formula  case  theory  remark  result
Ge dangling bond (backed by two Si and one Ge) with N in place of the Ge near the interface of SiO2 on relaxed Si0.25Ge0.75(001)  d_int = 0.9 Å (in Si0.25Ge0.75, from interface #1)  DFT-r2SCAN  one site in one model; not checked against measurements  passivation reaction energy (negative if exothermic) exchanging atoms with N2 molecules and Ge (Fermi level at mid-gap of Si0.25Ge0.75) -0.30 eV
N_Ge at a Ge dangling-bond site backed by three Ge atoms near the Ge(001)/GeO2 interface  distance from interface 2 into the Ge: 1.4 Å  DFT-HSE06  one site in one model; not checked against measurements  passivation reaction energy (negative if exothermic) exchanging atoms with N2 molecules and Ge (Fermi level at mid-gap of Ge) 1.78 eV